otherwise hydrogen-terminated Si(110) surface, band of the antisymmetric B-H stretch of BH2 bonded to Si (one mode per cell) at the reacting site after the step BH3(g) → BH2* + H* (at two bonded surface atoms (bare Si and bare Si)), slab model with a cell area of 1.3 nm²
functional: PBEsol
remark: not checked against measurements; the product may have lower forms
IIR per cell (E ⊥ surface): 2.6 km/mol

α-cristobalite SiO₂(101) with a single-silanol density of 4.9 nm⁻², band of the umbrella of CH3 bonded to C (mixed with the wag of CH2 bonded to C and N; 3 modes per cell) at the reacting site after the step O-H* + Hf(NEtMe)4 → O-Hf(NEtMe)3* + HNEtMe, slab model with a cell area of 1.6 nm²
functional: rev-vdW-DF2
remark: not checked against measurements; the product may have lower forms
IIR per cell (E ⊥ surface): 5.5 km/mol